Calculated properties

r²SCAN gives Al on Hf's site near the interface of amorphous HfO2 on amorphous InGaZn4O7 (1.0 Å into the amorphous HfO2 from interface 1, at a site bonded to 5 O) (remark: one site in one model; a metastable level in HSE06; the glass itself may hold the carrier; the same calculation in HSE06 missed its lab check) an E(0/-1) − EV, with EV of amorphous InGaZn4O7 of 0.24 eV.